Formula & Theory & Remark & Log10 of the high-pressure rate constant in s⁻¹ (400 °C) \\
\hline
gas-phase reaction TaCl4(NMe2) → TaHCl4 + MeN=CH2 & transition-state theory on PBE0-D3(BJ) & not checked against measurements; the saddle lies below the separated products & -1.5 \\